| crystal | symmetry | case | functional | remark | result |
|---|---|---|---|---|---|
| Te2P2S | C2/m | - | rVV10 | - | length of lattice vector a 6.667 angstrom; b-axis lattice constant 3.836 angstrom; cell length c 9.813 angstrom; ρ 4.744 g/cm3; average nearest-neighbor distance ⟨dNN⟩ 2.699 angstrom; average nearest-neighbor distance around P (CN = 6) 2.712 angstrom |
| Pb2Sn2S3Te | P-1 | neutral S-on-Pb antisite, 32-atom cell, from the pure elements | BEEF-vdW | doubtful: it includes the strain energy of another functional's geometry | energy of formation 1.86 eV |
| Mo5WIr4Ni2 | Cm | - | MACE-MPA-0 (machine-learned potential) | - | bulk modulus B0 303 GPa |
| Ti2NbSn | Cmcm | (010) surface, 9.6 Å film | MACE-MPA-0 (machine-learned potential) | - | surface formation energy 1.51 J m⁻² |
| BaIr | R-3m | neutral Ba vacancy, 28-atom cell | r2SCAN+rVV10 | doubtful | electronic DOS in a window of about ±0.4 eV centered on the Fermi energy 0.756 states/eV per atom; total spin moment ms of the cell 12.01 μ_B |
| Nb₄Mo₈Ir₃Rh | Cm | - | r2SCAN | - | ρ 11.90 g/cm3; average nearest-neighbor distance ⟨dNN⟩ 2.576 angstrom; length of lattice vector a 10.06 angstrom; b-axis lattice constant 10.03 angstrom; cell length c 7.085 angstrom; interaxial angle β in the conventional cell 134.8 ° |
| In₃NAsSb | Cm | neutral N vacancy (V_N), 36-atom cell | PBEsol | - | electronic DOS in a window of about ±0.4 eV centered on the Fermi energy 0.198 states/eV per atom |
| Ir₈Ag₅Rh | Amm2 | - | BEEF-vdW | - | theoretical energy gap 0.00 eV |
| ordered ZnSiP₁.₅As₀.₅ | C2 | Ge substituting for As (Ge_As), 1 in 4 | PBEsol+U | doubtful | total spin moment ms of the cell 0.071 μ_B; largest local magnetic moment (spin contribution) 0.018 μ_B |
| Co₂Si₃(0001) surface | P-3m1 | 13.9 Å film | r2SCAN | - | average nearest-neighbor distance ⟨dNN⟩ 2.276 angstrom; geometric slab thickness excluding atomic radii 12.50 angstrom; smallest interatomic separation 2.218 angstrom |
| RhPdAs | - | thin (10-10)-oriented layer, about 11 Å thick (on the ordered crystal's own axes), with Pt for the outermost Pd | HISS | - | WF 5.13 eV |
| MoCoNi₂ | I4/mmm | neutral antisite Co on the Ni sublattice (Co_Ni), 36-atom cell | PBEsol | - | electronic DOS in a window of about ±0.4 eV centered on the Fermi energy 1.128 states/eV per atom |
| BaIr2B2 | I4/mmm | neutral C interstitial, 25-atom cell, from the pure elements | PBEsol | - | energy of formation 0.49 eV |
| MgAuBiTe₃(010) surface | P2₁/m | 8.8 Å film | HSE06 | - | conduction band minimum below the vacuum level 4.03 eV |
| BeGeN₂(100) surface | Pna2₁ | 10.3 Å film | r2SCAN | - | conduction band minimum below the vacuum level 3.98 eV |
| ScGaAl | P-6m2 | Hf substituting for Sc (Hf_Sc), 1 in 12 | r2SCAN | - | electronic DOS in a window of about ±0.4 eV centered on the Fermi energy 0.336 states/eV per atom |